First-principles data

## orthorhombic Sr5Pb3F (Fmmm, No. 69), In substitutional on Pb (9-fold site), substitution level 1/12
r²SCAN results
unit cell dimension a: 12.27 Å
cell parameter along the b axis: 12.37 Å
lattice parameter c: 16.03 Å
⟨d⟩ from the doped site to its 9 NNs: 3.487 Å
change in cell volume per atom: 0.153 %

## NbSeO5 (P1), Sc substituting for Nb (6-fold site), 1 in 4
r²SCAN results
unit cell dimension a: 5.269 Å
cell parameter along the b axis: 5.570 Å
lattice parameter c: 7.561 Å
⟨d⟩ from the doped site to its 6 NNs: 2.111 Å
change in cell volume per atom: 0.388 %

## hexagonal Cu3Sn (P6_3/mmc, No. 194)
r²SCAN results
unit cell dimension a: 5.506 Å
lattice parameter c: 4.277 Å

## Sc2FeRh5B2 (P4/mbm), Cu substituting for Rh (14-fold site), 1 in 20
PBEsol results
unit cell dimension a: 9.142 Å
lattice parameter c: 3.062 Å
⟨d⟩ from the doped site to its 2 NNs: 2.180 Å
change in cell volume per atom: -0.272 %

## PbSn4S5 (I4)
r²SCAN results
unit cell dimension a: 9.262 Å
lattice parameter c: 5.915 Å

## hexagonal Co4Cu (P-6m2, No. 187), Au substitutional on Cu, 16.7% Au doping
r²SCAN results
unit cell dimension a: 2.492 Å
lattice parameter c: 20.64 Å
⟨d⟩ from the doped site to its 12 NNs: 2.576 Å
change in cell volume per atom: 2.395 %

## monoclinic Ni2AgSb4 (C2/m, No. 12)
PBEsol results
unit cell dimension a: 7.029 Å
cell parameter along the b axis: 4.051 Å
lattice parameter c: 10.56 Å
D_calc: 8.062 g/cm^3
avg. NN distance rNN: 2.602 Å
average nearest-neighbor distance around Ni (CN = 8): 2.741 Å

## TiMo3Se8 (Pmm2)
r2SCAN+rVV10 results
unit cell dimension a: 3.336 Å
cell parameter along the b axis: 12.93 Å
lattice parameter c: 5.816 Å

## akimotoite (MgSiO3) (R-3), W substituting for Si, 1 in 8
r²SCAN results
unit cell dimension a: 4.808 Å
lattice parameter c: 13.60 Å
⟨d⟩ from the doped site to its 6 NNs: 2.007 Å
change in cell volume per atom: 3.554 %

## trigonal La3BiSe2 (P-3m1, No. 164), I substitutional on Se, substitution level 1/8
r²SCAN results
unit cell dimension a: 4.499 Å
lattice parameter c: 10.84 Å
⟨d⟩ from the doped site to its 6 NNs: 3.306 Å
change in cell volume per atom: 1.672 %

## Ni5AgIn9 (P31m), Cd substituting for In (next to 1 Ag, 6 In and 4 Ni), 11.1% Cd
r²SCAN results
unit cell dimension a: 7.642 Å
lattice parameter c: 5.406 Å
⟨d⟩ from the doped site to its 11 NNs: 2.951 Å
change in cell volume per atom: -0.271 %

## ScBi3Se6 (P21/m)
PBEsol results
unit cell dimension a: 11.75 Å
cell parameter along the b axis: 3.983 Å
lattice parameter c: 11.89 Å
D_calc: 7.110 g/cm^3
avg. NN distance rNN: 2.782 Å
β angle of the conventional unit cell: 106.0 degrees

## Sc3Bi2Se (C2/m)
r²SCAN results
unit cell dimension a: 7.141 Å
cell parameter along the b axis: 12.34 Å
lattice parameter c: 7.164 Å

## rhombohedral In3Bi3Se8 (R-3m, No. 166)
r²SCAN results
unit cell dimension a: 8.510 Å
lattice parameter c: 20.43 Å

## layered LiNbO2, Co substitutional on Li, substitution level 1/8
r²SCAN results
unit cell dimension a: 2.911 Å
lattice parameter c: 10.50 Å
⟨d⟩ from the doped site to its 6 NNs: 2.166 Å
change in cell volume per atom: 1.166 %

## AlB2-type NbB2 (P6/mmm, No. 191), Al substitutional on B, 2.78% Al doping
r²SCAN results
unit cell dimension a: 3.131 Å
lattice parameter c: 3.330 Å
⟨d⟩ from the doped site to its 3 NNs: 1.998 Å
change in cell volume per atom: 2.056 %

## tetragonal Y3Zn (P4/mmm, No. 123), Ga substitutional on Zn, substitution level 1/8
r²SCAN results
unit cell dimension a: 3.574 Å
lattice parameter c: 8.858 Å
⟨d⟩ from the doped site to its 8 NNs: 3.079 Å
change in cell volume per atom: 0.115 %

## orthorhombic MgPb3S3Se (Amm2, No. 38)
HSE06 results
unit cell dimension a: 4.139 Å
cell parameter along the b axis: 8.331 Å
lattice parameter c: 11.69 Å
D_calc: 6.767 g/cm^3
avg. NN distance rNN: 2.805 Å
average nearest-neighbor distance around Mg (CN = 6): 2.785 Å

## tetragonal Ti12ZnGa3 (P4/mmm, No. 123)
r²SCAN results
unit cell dimension a: 4.007 Å
lattice parameter c: 16.00 Å

## Cu2CdGeSe2Te2 (Fmm2), Ag substituting for Cu, 12.5% Ag
r²SCAN results
unit cell dimension a: 8.476 Å
cell parameter along the b axis: 8.542 Å
lattice parameter c: 11.59 Å
⟨d⟩ from the doped site to its 4 NNs: 2.679 Å
change in cell volume per atom: 1.566 %

## Y6ScGaN8 (R-3m)
r²SCAN results
unit cell dimension a: 3.389 Å
lattice parameter c: 65.46 Å

## HfZr3N4 (P4/mmm), O substituting for N (next to 6 Zr), 1 in 16
r²SCAN results
unit cell dimension a: 3.232 Å
lattice parameter c: 9.149 Å
⟨d⟩ from the doped site to its 6 NNs: 2.353 Å
change in cell volume per atom: 0.056 %

## monoclinic TaNb2MoS8 (Cm, No. 8)
r2SCAN+D3(BJ) results
unit cell dimension a: 25.08 Å
cell parameter along the b axis: 3.291 Å
lattice parameter c: 5.720 Å

## monoclinic Li3BiO4 (P2/c, No. 13)
r²SCAN results
unit cell dimension a: 5.186 Å
cell parameter along the b axis: 6.269 Å
lattice parameter c: 5.277 Å
β angle of the conventional unit cell: 107.8 degrees

## monoclinic Ca6Si2O (P2_1/c, No. 14), Ti substitutional on Ca (site 1 of 3), substitution level 1/24
r²SCAN results
unit cell dimension a: 6.739 Å
cell parameter along the b axis: 6.866 Å
lattice parameter c: 11.65 Å
average nearest-neighbor distance at the doped site: 2.247 Å
change in cell volume per atom: -1.582 %

## beta-PbO2 (P42/mnm), Ta substituting for Pb, 1 in 8
r²SCAN results
unit cell dimension a: 4.975 Å
lattice parameter c: 3.403 Å
⟨d⟩ from the doped site to its 6 NNs: 2.013 Å
change in cell volume per atom: -1.029 %

## trigonal BaIrGeO6 (P312, No. 149)
r²SCAN results
remark: not the ground state
unit cell dimension a: 5.110 Å
lattice parameter c: 5.805 Å
D_calc: 6.300 g/cm^3
avg. NN distance rNN: 1.993 Å
shortest nearest-neighbor distance: 1.904 Å

## rhombohedral GeSb2Te4 (R3m, No. 160), Be substitutional on Sb (site 1 of 2), substitution level 1/8
r2SCAN+rVV10 results
unit cell dimension a: 4.183 Å
lattice parameter c: 43.01 Å
⟨d⟩ from the doped site to its 6 NNs: 3.034 Å
change in cell volume per atom: -1.838 %

## orthorhombic SbTaO4 (Pnna, No. 52), W substitutional on Ta, substitution level 1/8
r²SCAN results
unit cell dimension a: 5.548 Å
cell parameter along the b axis: 11.89 Å
lattice parameter c: 4.971 Å
⟨d⟩ from the doped site to its 6 NNs: 1.969 Å
change in cell volume per atom: -0.117 %

## triclinic Hf2ZrS4Se2 (P1, No. 1), Ti substitutional on Zr, substitution level 1/4
r2SCAN+D3(BJ) results
unit cell dimension a: 3.664 Å
cell parameter along the b axis: 5.988 Å
lattice parameter c: 9.684 Å
⟨d⟩ from the doped site to its 6 NNs: 2.497 Å
change in cell volume per atom: -1.227 %

## tetragonal SrSc2In3 (P4/mmm, No. 123)
r²SCAN results
unit cell dimension a: 3.685 Å
lattice parameter c: 11.30 Å

## HfZrS2Se2, two-dimensional structure
r²SCAN results
unit cell dimension a: 3.736 Å
cell parameter along the b axis: 6.454 Å
thickness d from the bottommost to the topmost atom: 3.172 Å